When K4SeTe [R-3m] is calculated with PBEsol (remark: doubtful: two programs disagree under PBEsol), the reciprocal of the direction-averaged inverse hole effective mass is 4.353 m₀.

We ran r2SCAN on Ba2V2O7 [C2/m] and found that its reciprocal of the direction-averaged inverse hole effective mass is 2.863 m₀ and its frequency of the highest optical mode at Γ in the computed cell is 908.3 cm^-1.

When ordered Ga₀.₂Al₀.₈N [Imm2] is calculated with r2SCAN (remark: doubtful), the reciprocal of the direction-averaged inverse hole effective mass is 0.893 m₀.

We ran vdW-DF3-opt1 on VGaO₄ [Cmcm] and found that its reciprocal of the direction-averaged inverse hole effective mass is 1.734 m₀.

We ran MN15-L on Li₃Cl₂At [Imm2] (remark: doubtful) and found that its reciprocal of the direction-averaged inverse hole effective mass is 0.869 m₀.

When Mg₂LiKAs₂ [P4mm] is calculated with PBEsol (remark: doubtful), the reciprocal of the direction-averaged inverse hole effective mass is 0.558 m₀.

When Pt₃KCsSe₄ [Fmm2] is calculated with r2SCAN, the reciprocal of the direction-averaged inverse hole effective mass is 0.854 m₀, the frequency of the highest optical mode at Γ in the computed cell is 236.6 cm^-1 and the energy of mixing ΔE_mix (reference states: K₂Pt₃Se₄ and Cs₂Pt₃Se₄, both in space group Fmmm) is 5.662 meV/atom.

We ran r2SCAN on SnPb₄STe₄ [R3̄m] and found that its reciprocal of the direction-averaged inverse hole effective mass is 0.140 m₀.

When Sr2SF2 [P-3m1] is calculated with vdW-DF-C09 (remark: doubtful), the reciprocal of the direction-averaged inverse hole effective mass is 1.429 m₀.

When SrPb2O2I2 [C2/m] is calculated with rVV10 (remark: doubtful), the reciprocal of the direction-averaged inverse hole effective mass is 2.256 m₀.

We ran SOGGA11 on BiCaBaAsO₆ [R3] and found that its reciprocal of the direction-averaged inverse hole effective mass is 1.334 m₀.

When ZnCN₂ [R3̄m] is calculated with r2SCAN (remark: doubtful), the reciprocal of the direction-averaged inverse hole effective mass is 0.875 m₀.

We ran BLYP on ordered Cd₀.₄Zn₀.₆Te [I4̄m2] and found that its reciprocal of the direction-averaged inverse hole effective mass is 0.164 m₀.

We ran r2SCAN on Sc2BrCl5 [P1] and found that its reciprocal of the direction-averaged inverse hole effective mass is 2.052 m₀.

We ran vdW-DF on NaK₂I₃ [Immm] and found that its reciprocal of the direction-averaged inverse hole effective mass is 1.098 m₀, its Voigt–Reuss–Hill shear modulus is 7.78 GPa, its VRH Young's modulus is 20.01 GPa, its Poisson's ratio (Voigt–Reuss–Hill average) is 0.286, its v_L (polycrystal) is 2.874 km s⁻¹ and its polycrystalline shear wave velocity is 1.573 km s⁻¹.

When ZnCdSi2As4 [I-4] is calculated with PBEsol, the reciprocal of the direction-averaged inverse hole effective mass is 0.152 m₀, the Voigt–Reuss–Hill shear modulus is 37.52 GPa, the VRH Young's modulus is 95.68 GPa, the elastic constant C11 is 107.1 GPa and the elastic constant C12 is 51.74 GPa.

When MgCd4Se5 [I-4m2] is calculated with MGGAC, the reciprocal of the direction-averaged inverse hole effective mass is 0.454 m₀.

When Al₃P₂As [P6₃mc] is calculated with PBEsol, the reciprocal of the direction-averaged inverse hole effective mass is 0.351 m₀, the Voigt–Reuss–Hill shear modulus is 42.03 GPa, the VRH Young's modulus is 107.6 GPa, the elastic constant C11 is 143.9 GPa and the elastic constant C12 is 57.41 GPa.

When Au3VS2Te2 [Cmm2] is calculated with LDA+U, the reciprocal of the direction-averaged inverse hole effective mass is 0.315 m₀.

We ran rVV10 on NbBiPb₂O₆ [R3] and found that its reciprocal of the direction-averaged inverse hole effective mass is 0.763 m₀, its Voigt–Reuss–Hill shear modulus is 18.79 GPa, its VRH Young's modulus is 52.23 GPa, its elastic constant C11 is 148.7 GPa and its elastic constant C12 is 116.4 GPa.

We ran TASK on BiRb₂IO₆ [Fm3̄m] (remark: doubtful) and found that its reciprocal of the direction-averaged inverse hole effective mass is 1.540 m₀.

When Pb₇S₂Se₂Te₃ [C2/m] is calculated with PBEsol (remark: doubtful: the gap is so narrow that the bands may be inverted), the reciprocal of the direction-averaged inverse hole effective mass is 0.101 m₀.

When CdSc₂O₄ [R3m] is calculated with AM05+U, the reciprocal of the direction-averaged inverse hole effective mass is 1.453 m₀.

When Al₂PBi [I4̄2d] is calculated with PBEsol, the reciprocal of the direction-averaged inverse hole effective mass is 0.200 m₀.